Simulation summary

Pt14CuGe (P-1), (101) surface by r2SCAN (remark: perhaps lowered by a distortion) => surface energy 1.61 J/m2
hexagonal niobium monoarsenide (P-6m2), (10-11) face by r2SCAN => surface energy 1.92 J/m2
hexagonal Zr5Sn3O (P63/mcm), (11-22) face by r2SCAN => surface energy 1.39 J/m2
triclinic PbLa7GaAl7O24 (P1), (0 1 -1) face by r2SCAN => surface energy 1.57 J/m2
Cr3Be3C (Fd-3m), (111) surface by r2SCAN => surface energy 2.42 J/m2
cubic Cs2TaVN4 (F-43m), (1 1 0) face by r2SCAN => surface energy 1.29 J/m2
hexagonal Ti8P9 (P63/mmc), (10-12) face by r2SCAN => surface energy 1.43 J/m2
rhombohedral CaPoO3 (R3c), (10-14) face by r2SCAN => surface energy 0.70 J/m2
trigonal zinc perrhenate (P-3m1), (01-11) face by r2SCAN => surface energy 0.19 J/m2
tetragonal zirconium diantimonide (I4/mcm), (1 1 0) face by PBEsol => surface energy 1.08 J/m2
tetragonal Pd2CuAg (P4/mmm), (1 0 4) face by r²SCAN+rVV10 => surface energy 1.69 J/m2
hexagonal LaNi2Zn3 (P6/mmm), (11-20) face, non-spin-polarized by r2SCAN => surface energy 1.28 J/m2